Simulation summary

At the one-shot HSE06 on r2SCAN+rVV10 orbitals and geometries level, an unsupported 6-cation-layer HfO2 (101) slab cleaved from the tetragonal P42/nmc phase (indexed on a 3.6 × 3.6 × 5.2 Å cell, 1×2 cell, bare, doped with 2 Al for Hf and 1 O vacancy per 89 Å² cell, dopants in the second cation layer) (remark: the same calculation in r2SCAN+rVV10 missed its lab check; the doped film is only metastable; the doped film is only metastable with the dopants in the middle) shows a segregation energy relative to the film center (negative = favorable) of -0.598 eV per Al.
According to r2SCAN, polar Pca2₁ ZrO2 containing Al on 6.25% of cation sites together with compensating O-site vacancies on 1.56% of O sites (on a (001) polar-phase template at -3% epitaxial strain, in its own energetically favored orientation, one Zr30Al2O63 quasirandom configuration) (remark: not checked against measurements) has a total energy difference with respect to the Pca2_1 ferroelectric film of -52.1 meV per formula unit.
According to HSE06-D3//r2SCAN+rVV10, SiCl4 adsorbed on bare Ge(111), with adatoms and rest atoms (2×2) (coverage 0.60 per nm², reacted: split into SiCl3 (on Ge) and Cl (on Ge), 1 Si-Cl bond opened) (remark: the same calculation in r2SCAN+rVV10 missed its lab check; other products may be lower) has an E_ads for reactive adsorption from the gas phase (negative if exothermic) of -1.87 eV.
According to RPBE at r2SCAN's lattice, H in an interstitial position complexed with an O-site vacancy (H_i–V_O) in beta-Ga2O3 (C2/m, monoclinic) (Cs-symmetric center with net charge +1 at a 3-coordinated oxygen position) (remark: the H fills the vacancy) has a bond length r(H–Ga) in the defect centre of 1.632 Å.
According to r2SCAN ΔSCF on r2SCAN+rVV10 geometries, a C atom (bonded to 3 H and C) of intact adsorbed BuOH on bare (100) face of TiN (surface concentration Γ = 0.86 nm⁻²) (remark: not checked against measurements; the hole is probably overscreened in this small cell) has a core-level C 1s binding-energy shift (relative to C bonded to 3 H and C in gaseous BuOH, after adding the adsorbate-free surface's work function) of -1.44 eV and a final-state (screening) part of the C 1s shift (relative to C bonded to 3 H and C in gaseous BuOH, after adding the adsorbate-free surface's work function) of -2.08 eV.
At the RPBE//r2SCAN+rVV10 level, the etch step *RuO3 + *F → RuO3F(g) (the Ru is an adatom, and takes F from the terrace) on Ru(0001) whose terrace holds 4.0 F atoms per nm² (surface area of 1.01 nm² per cell) (remark: not checked against measurements; other bonds change too; the open-shell product is less sure; the path was followed in a higher electronic state) shows an energy to desorb the gaseous product of 3.30 eV.
According to HSE06, Ni on Zn's site in wurtzite ZnO (P63mc) (charge +1, spin 3/2, about C3v symmetry, nucleus: O with 4 Zn at 1.96 to 1.98 Å, 4.94 Å from the atom with the most spin, mean of 3 alike) has an isotropic ¹⁷O hyperfine constant A_iso of -0.42 MHz, an axial component of the ¹⁷O hyperfine tensor, (A∥ − A_iso)/2 of -0.31 MHz, a ¹⁷O quadrupole coupling constant of -0.33 MHz, an asymmetry parameter of the electric-field-gradient (EFG) tensor of 0.35, an atomic spin population (Voronoi partitioning) of 0.004 electrons and a spin-up minus spin-down p occupation in the atom's PAW sphere of 0.003 electrons.
According to r2SCAN+rVV10, a surface O atom (bonded to 2 H and Ga; donating an H bond to Cl, donating an H bond to O; level with the adsorbate-free surface's top heavy atom) beside the adsorbed product of the step O-H* + HfCl4 → O-HfCl3* + HCl on GaN(0001) with 75% OH and 25% H2O on the top-layer Ga sites (surface concentration Γ = 0.95 nm⁻²) (remark: the slab has an unscreened polarization field; the surface is metastable, as it has a lower form; the product may have lower forms) has a min. O-H bond distance of 0.99 Å, a distance from O to its farthest bonded H neighbor of 1.02 Å, a bonded O–Ga distance of 1.93 Å, a H···acceptor distance of the hydrogen bond donated to Cl of 2.09 Å and a H···acceptor distance of the hydrogen bond donated to O of 1.61 Å.